[ωB97M-V/SMD//B3LYP-D4] breaking of the W-O bond in a cluster model of WO3, WO2(OH)-OWO2OH, on reaction with HF2⁻ in the aqueous phase, extra explicit H2O: 3, etchant: 1 mol/L, path: alternative to lowest found, mechanism: metal binds incoming group first (remark: this method missed its lab check; the metal has fewer neighbors than in many solids, so may react far more easily than its film; the metal may hold too few waters; ωB97M-V's barriers on metals are below measured ones; forms with a further bridge, which can be much lower, were left out): Gibbs free energy of activation ΔG‡ at 25 °C for the greatest climb from the reactants or any previously reached minimum = 39.5 kJ mol⁻¹
[ωB97M-V/C-PCM//B3LYP-D4] the aqueous cleavage of the Si-O bond of Si(OSiH3)(OH)2-OSiH3 (a cluster model of SiO2) by NH2OH (by its O), 3 further explicit waters, etchant at 1 mol/L, associative path (remark: this method missed its lab check): Gibbs free energy of activation ΔG‡ at 25 °C for the greatest climb from the reactants or any previously reached minimum = 97.7 kJ mol⁻¹, log₁₀(k_TST/s⁻¹) per bond (25 °C, [etchant] = 1 M) = -4.3